We ran LDA on an ultrathin sheet of Mo₄ReS₈Se₂ (Cm) (layer count 2) (remark: doubtful: the average over energy may be far from the value at the Fermi level itself, and can even change the other way) and found that its DOS within ~0.2 eV of EF is 0.518 states/eV per atom.
When the neutral Zn_Sc defect in Sc₂RhZn (Fm-3m) (32-atom supercell, elemental reference states) is calculated with r²SCAN+SOC, the energy of formation is 1.0 eV.
We ran r2SCAN on Y₃NiZn₂Al₃(10-10) (P-62m) (thickness t = 12.0 Å) and found that its mean nearest-neighbour (NN) spacing is 2.683 Å, its slab thickness between the outermost nuclei is 10.68 Å and its closest atom–atom distance is 2.593 Å.
When Rb₂PdH₂(100) (I4/mmm) (thickness t = 10.6 Å) is calculated with HSE06, the calculated band gap is 0.0 eV.
When the neutral V_P defect in RbNaCuP (P2₁/m) (32-atom simulation cell) is calculated with r2SCAN, the net spin magnetization integrated over the cell is 0.989 μB.
When the neutral V_Ge defect (site 2 of 2) in Ge₃SiC₄ (P-6m2) (32-atom supercell, elemental reference states) is calculated with r²SCAN+D3(BJ), the energy of formation is 5.1 eV.
When the Ni_Co defect (site 8 of 9) in Co₉Ag₇ (P3m1) (11.1% Ni doping) is calculated with PBEsol, the DOS within ~0.4 eV of EF is 0.837 states/eV per atom, the electron spin polarization in an energy window around EF is -59.52 %, the net spin magnetization integrated over the cell is 14.28 μB and the largest single-site spin moment (m_max) is 1.807 μB.
When HfCl2Br2 (P2/c) is calculated with RS-DDH, the calculated band gap is 5.4 eV.
When the Ca_Hf defect in orthorhombic-II hafnium dioxide (1/16 substitution) is calculated with r2SCAN, the unit-cell edge length a is 5.570 Å, the b-axis lattice constant is 3.327 Å, the lattice parameter c is 6.498 Å, the ⟨dNN⟩ (dopant site, 9-fold coordination) is 2.396 Å and the per-atom volume change ΔV/V0 is 1.297 %.
When MnCu₃Te₄ (P-43m) is calculated with r2SCAN (remark: doubtful), the V/N is 25 Å^3/atom.
When Hf₂PtAu(010) (P2₁/m) (thickness t = 8.7 Å) is calculated with r2SCAN, the mean nearest-neighbour (NN) spacing is 2.674 Å, the slab thickness between the outermost nuclei is 6.505 Å and the closest atom–atom distance is 2.616 Å.
When Al₆P₅Sb (P3m1) is calculated with PET-MAD-S 1.6 (machine-learned potential), the elastic stiffness coefficient c44 is 37.86 GPa, the Voigt-Reuss-Hill Poisson ratio ν_VRH is 0.264 and the empirically predicted hardness HV is 6.231 GPa.
When Si0.5Ge0.5 (alloy, amorphous) is measured, the optical gap is 1.45 eV (film, hydrogenated a-Si,Ge:H, about 50 at.% Ge, glow discharge, Tauc plot). We ran rSCAN on Sb substituting for Ge (site 1 of 3) in SiGe (P3m1) (1 in 12) and found that its calculated maximum gap around the Fermi energy is 0.686 eV and its calculated highest occupied to lowest unoccupied eigenvalue gap is 0.000 eV.
We ran r²SCAN+D3(BJ)-ATM on Ba₃InO (Pm-3m) and found that its DOS within ~0.4 eV of EF is 0.750 states/eV per atom.
We ran LDA on TiCoNiCu(110) (P4mm) (thickness t = 8.4 Å) (remark: doubtful) and found that its electron work function is 4.8 eV.
When Sc₃MoN₄ (P2/c) is calculated with HSE12, the DOS within ~0.4 eV of EF is 0.106 states/eV per atom.
When the P_As defect in Ca₂ZnNAs (P4/mmm) (25% P doping) is calculated with HSE06, the DOS within ~0.4 eV of EF is 0.056 states/eV per atom.
When Cs₄TeHI(100) (I4mm) (thickness t = 14.1 Å) is calculated with HSE06, the electron affinity (EA) is 1.4 eV.
We ran PBEsol on In₅AsSb₄ (Imm2) and found that its calculated band gap is 0.0 eV.
When the Tl_In defect in Ti₅In₂ (C2/m) (1/8 substitution) is calculated with r²SCAN+D3(BJ)+SOC, the DOS within ~0.4 eV of EF is 1.028 states/eV per atom.
When a neutral In vacancy (site 5 of 6) in In6Ga2P3As5 (P1) (32-atom cell) is calculated with r2SCAN, the avg. 1NN radial relaxation around the defect (+ outward, − inward) is -0.238 Å and the largest host-atom relaxation distance is 0.278 Å.
We ran PBEsol on the Ir_Os defect in CsRb₂OsO₄ (I-4m2) (1/4 substitution) (remark: doubtful: two programs disagree under PBEsol) and found that its DOS within ~0.4 eV of EF is 0.438 states/eV per atom, its electron spin polarization in an energy window around EF is 49.67 %, its net spin magnetization integrated over the cell is 5 μB and its largest single-site spin moment (m_max) is 0.947 μB.
When the (11-20) surface of SrHfP2 (R3m) (11.5 Å film) is calculated with SCAN+rVV10 (remark: doubtful: it includes the strain energy of another functional's geometry), the surface energy per unit area is 1.1 J/m².
When Ta₄Rh₅In (P4/mmm) is calculated with HSE06 (remark: doubtful: it includes the strain energy of another functional's geometry), the formation energy from the elements is -0.6 eV per atom.